First-principles data

W(110) (clean surface), reaction Mo(CO)6 → Mo(CO)5* + CO*, 10 Pa gas pressure, 1.13 nm² cell; transition-state theory on optB88-vdW//r2SCAN+rVV10 (remark: r2SCAN+rVV10 missed its lab check on sticking probabilities; from a constrained structure, not a true saddle; the adsorbed molecule has a nearly broken bond; with estimated vibrations); log10(r_net / s⁻¹) per site at 150 °C, competing reactions neglected: 4.2; log10(r_net / s⁻¹) per site at 250 °C, competing reactions neglected: 4.1; log10(r_net / s⁻¹) per site at 350 °C, competing reactions neglected: 4.1; log10(r_net / s⁻¹) per site at 450 °C, competing reactions neglected: 4.0
a-SiO2 slab with 4.1 surface OH per nm², reaction O-H* + Ru(EtCp)(dmpd) → O-Ru(EtCp)* + Hdmpd (Ru(EtCp)(dmpd) = (2,4-dimethylpentadienyl)(ethylcyclopentadienyl)ruthenium) at a full inhibitor layer of (dimethylamino)trimethylsilane (bound by SiMe3(NMe2) + H* → SiC3H9* + C2H7N; 2.8 per nm²), less one molecule per cell,, 10 Pa gas pressure, 1.45 nm² cell; transition-state theory on optB88-vdW//r2SCAN+rVV10 (remark: not checked against measurements; from a constrained structure, not a true saddle; one patch of a glass that a learned potential made; the slab has a lower form; the top may be a constrained point on the way into the layer; with estimated vibrations); log10(r_net / s⁻¹) per site at 150 °C, competing reactions neglected: -11.5; log10(r_net / s⁻¹) per site at 250 °C, competing reactions neglected: -9.6; log10(r_net / s⁻¹) per site at 350 °C, competing reactions neglected: -8.3